Computed values

Task: estimate the optB88-vdW//r2SCAN+rVV10 result for the reaction O-H* + Mo(MeCp)(CO)2(NO) → O-Mo(CO)2(NO)* + MeCpH (Mo(MeCp)(CO)2(NO) = dicarbonyl(methylcyclopentadienyl)(nitrosyl)molybdenum) at a full inhibitor layer of bis(dimethylamino)dimethylsilane (bound by SiMe2(NMe2)2 + H* → SiC4H12N* + C2H7N; 1.8 per nm²), less one molecule per cell, on OH-terminated amorphous Al2O3 (7.2 OH nm⁻²) (1.11 nm² supercell) (remark: not checked against measurements; one patch of a glass that a learned potential made; the slab has a lower form).
Answer: transition-state level, with the zero of energy at the separated reactants 0.24 eV, ΔE‡ (from the adsorbed state) 1.45 eV, increase in TS energy caused by the inhibitor, relative to the uninhibited surface, each at its best site 0.24 eV, ΔEr for forming the adsorbed products from the non-interacting reactants -0.12 eV and E(separated products) − E(separated reactants) 0.50 eV

Q: What does HSE06-D3(BJ)//r2SCAN+rVV10 give for the reaction [C2H3O2]* + Ru(dmbd)(CO)3 → [C2H3O2]Ru(dmbd)(CO)2* + CO (Ru(dmbd)(CO)3 = tricarbonyl(2,3-dimethylbutadiene)ruthenium) at a full inhibitor layer of acetic acid (bound by AcOH + OH* → C2H3O2* + H2O; 3.4 per nm²) on OH-terminated amorphous SiO2 (4.1 OH nm⁻²) (1.45 nm² supercell) (remark: not checked against measurements; an unconfirmed saddle; one patch of a glass that a learned potential made; the slab has a lower form)?
A: The transition-state level, with the zero of energy at the separated reactants is 1.01 eV and the ΔE‡ (from the adsorbed state) is 1.79 eV.

Task: estimate the rev-vdW-DF2 on r2SCAN+rVV10 geometries result for the reaction Si-N + HF → Si-F + H-N of one molecule with one Si-N bond in amorphous SiBCN (hydrogen content 8 at.%, cell composition Si28B24N54C8H10) (2-bond average, typical sites) (remark: barely checked against measurements; the glass is a bond-switching model; this glass's gap and easiest reactions may be those of defects; probably about 0.2 eV too low, to judge by coupled cluster on molecules; many such bonds gave no path; the molecule may have easier ways to react; at some sites the attacked bond doesn't fully break).
Answer: ETS (vs. free gas + empty glass) 0.87 eV and transition-state energy above the molecule's lowest state beside the bond 0.98 eV

Task: estimate the rev-vdW-DF2//r2SCAN+rVV10 result for the reaction O-H* + Hf(NMe2)4 → O-Hf(NMe2)3* + HNMe2 (Hf(NMe2)4 = tetrakis(dimethylamido)hafnium) at a full inhibitor layer of bis(dimethylamino)dimethylsilane (bound by SiMe2(NMe2)2 + H* → SiC4H12N* + C2H7N; 1.7 per nm²), less one molecule per cell, on OH-terminated amorphous HfO2 (6.7 OH nm⁻²) (1.19 nm² supercell) (remark: not checked against measurements; one patch of a glass that a learned potential made; other bonds change too).
Answer: transition-state level, with the zero of energy at the separated reactants -1.26 eV, increase in TS energy caused by the inhibitor, relative to the uninhibited surface, each at its best site 0.41 eV, ΔEr for forming the adsorbed products from the non-interacting reactants -1.65 eV and E(separated products) − E(separated reactants) -1.66 eV

Q: What does optB88-vdW//r2SCAN+rVV10 give for the reaction O-[C5H13O2Si]* + HfCl4 → O-HfCl3* + [C5H13O2Si]Cl* at a full inhibitor layer of trimethoxy(propyl)silane (bound by Si(nPr)(OMe)3 + H* → SiC5H13O2* + CH4O; 2.0 per nm²) on OH-terminated amorphous TiO2 (4.1 OH nm⁻²) (1.46 nm² supercell) (remark: not checked against measurements; one patch of a glass that a learned potential made; the top may be a constrained point on the way into the layer)?
A: The transition-state level, with the zero of energy at the separated reactants is -0.68 eV.

Task: estimate the r2SCAN on r2SCAN+rVV10 geometries result for the reaction Si-O + H2 → Si-H + H-O of one molecule with one Si-O bond in Si2N2O glass (one site picked for a low-lying TS, d(Si–O) = 1.64 Å, ∠Si–O–Si = 115°, attacked Si bound to 1 O + 3 N, leaving O to 2 Si) (remark: barely checked against measurements; a learned potential made the glass; probably about 0.2 eV too low, to judge by coupled cluster on molecules; the attacked bond doesn't fully break).
Answer: ETS (vs. free gas + empty glass) 1.79 eV and transition-state energy above the molecule's lowest state beside the bond 1.67 eV

Q: What does HSE06-D3(BJ)//r2SCAN+rVV10 give for the reaction O-H* + Hf(NMe2)4 → O-Hf(NMe2)3* + HNMe2 (Hf(NMe2)4 = tetrakis(dimethylamido)hafnium) at a full inhibitor layer of butylphosphonic acid (bound by BuPO3H2 + OH* → PC4H10O3* + H2O; 4.7 per nm²), less one molecule per cell, on amorphous Ta2O5 with 4.7 OH per nm² (1.27 nm² cell) (remark: not checked against measurements; a lower path may exist; from a constrained structure, not a true saddle; one patch of a glass that a learned potential made; the reference layer relaxed to a lower form; the slab has a lower form)?
A: The transition-state level, with the zero of energy at the separated reactants is 4.09 eV and the ΔE‡ (from the adsorbed state) is 4.98 eV.

Task: estimate the optB88-vdW//r2SCAN+rVV10 result for the reaction N-H* + Ru(EtCp)2 → N-Ru(EtCp)* + EtCpH (Ru(EtCp)2 = bis(ethylcyclopentadienyl)ruthenium) on AlN(0001) with 0.75 ML NH2 + 0.25 ML NH3 on the surface Al atoms (1.00 nm² supercell) (remark: r2SCAN+rVV10 missed its lab check on barriers; a lower path may exist; the polar slab has an unscreened field).
Answer: transition-state level, with the zero of energy at the separated reactants 2.40 eV

Q: What does r2SCAN+rVV10 give for the reaction B-O + NH3 → B-NH2 + H-O of one molecule with one B-O bond in borophosphosilicate glass (Si28B6P4O75, B:P:Si = 3:2:14) (one representative bond, r = 1.36 Å, attacked atom B (neighbors O ×3), leaving atom O (neighbors B ×1, Si ×1, bond angle 127°)) (remark: barely checked against measurements; the glass is a bond-switching model; probably about 0.2 eV too low, to judge by coupled cluster on molecules)?
A: The ETS (vs. free gas + empty glass) is 0.97 eV and the transition-state energy above the molecule's lowest state beside the bond is 1.77 eV.

Task: estimate the r2SCAN+rVV10 result for the reaction [C6H17N2Si]* + Ru(PhEt)(Et-chd) → [C6H17N2Si]Ru(PhEt)* + Et-chd (Ru(PhEt)(Et-chd) = (1-ethyl-1,4-cyclohexadiene)(ethylbenzene)ruthenium) at a full inhibitor layer of bis(dimethylamino)dimethylsilane (bound by SiMe2(NMe2)2 → SiC6H17N2* + ½ H2; 1.9 per nm²) on pristine Ru(0001) (1.57 nm² supercell) (remark: not checked against measurements; from a constrained structure, not a true saddle).
Answer: transition-state level, with the zero of energy at the separated reactants 2.16 eV and ΔE‡ (from the adsorbed state) 2.94 eV

Q: What does HSE06-D3(BJ)//r2SCAN+rVV10 give for the reaction Si-H* + Ir(acac)3 → Si-Ir(acac)2* + Hacac (ligand exchange on a hydrogen-ended surface) on 2×1-reconstructed Si(100) with each dimer atom terminated by one H (1.18 nm² surface cell) (remark: not checked against measurements; a structure isn't fully relaxed; crowded by its periodic images)?
A: The ΔE‡ measured from the infinitely separated reactants is 1.07 eV.

Task: estimate the rev-vdW-DF2//r2SCAN+rVV10 result for the reaction [C4H9O3P]H* + Ru(EtCp)2 → [C4H9O3P]Ru(EtCp)* + EtCpH (Ru(EtCp)2 = bis(ethylcyclopentadienyl)ruthenium) at a full inhibitor layer of butylphosphonic acid (bound by BuPO3H2 + OH* → PC4H10O3* + H2O; 5.6 per nm²) on OH-covered Cu2O(100) (5.6 bridging OH per nm²), a model for native Cu oxide (1.43 nm² supercell) (remark: not checked against measurements; a surface atom is drawn up, over an unknown barrier; from a constrained structure, not a true saddle).
Answer: transition-state level, with the zero of energy at the separated reactants 8.03 eV

Q: What does rev-vdW-DF2//r2SCAN+rVV10 give for the reaction Mo(CO)6 → Mo(CO)6* (between the inhibitors) at a full inhibitor layer of ethanol (bound by EtOH → C2H5O* + ½ H2; 6.7 per nm²) on bare W(110) (1.48 nm² cell) (remark: not checked against measurements; the inhibitors move aside, over an unknown barrier; the top may be a constrained point on the way into the layer)?
A: The transition-state level, with the zero of energy at the separated reactants is 2.59 eV and the ΔE‡ (from the adsorbed state) is 2.93 eV.

Task: estimate the r2SCAN+rVV10 result for the reaction RuO4 → RuO3* + O* at a full inhibitor layer of ethanol (bound by EtOH → C2H5O* + ½ H2; 4.7 per nm²), less one molecule per cell, on pristine Cu(111) (1.48 nm² supercell) (remark: not checked against measurements; an unconfirmed saddle; the inhibitors move aside, over an unknown barrier).
Answer: transition-state level, with the zero of energy at the separated reactants -3.21 eV, ΔE‡ (from the adsorbed state) 0.57 eV and increase in TS energy caused by the inhibitor, relative to the uninhibited surface, each at its best site -0.40 eV

Q: What does r2SCAN on r2SCAN+rVV10 geometries give for the reaction Zr-O + NH3 → Zr-NH2 + H-O of one molecule with one Zr-O bond in ZrO2 glass (single 2.03 Å bond picked for low TS energy, attacked Zr 7-fold coordinated by O, leaving O 3-fold coordinated by Zr with its other bonds at 106° and 110° to this one) (remark: barely checked against measurements; a learned potential made the glass; other bonds change too; probably about 0.2 eV too low, to judge by coupled cluster on molecules; the search is unsure in glasses with a metal; the attacked bond doesn't fully break)?
A: The ETS (vs. free gas + empty glass) is 0.56 eV.

Q: What does r2SCAN on r2SCAN+rVV10 geometries give for the reaction Si-H + HF → Si-F + H2 of one molecule with one Si-H bond in hydrogenated amorphous silicon, with 10% H (modelled as H12Si108) (at one 1.49 Å bond picked for a low transition state, with the attacked Si bonded to H at 1.49, H at 1.49, Si at 2.30 and Si at 2.30 Å, and the leaving H to Si at 1.49 Å, the 2nd of 2 such) (remark: barely checked against measurements; a learned potential made the glass; other bonds change too; some cells of the glass have a lower form; probably about 0.2 eV too low, to judge by coupled cluster on molecules; the highest of 2 saddles)?
A: The ETS (vs. free gas + empty glass) is 1.17 eV.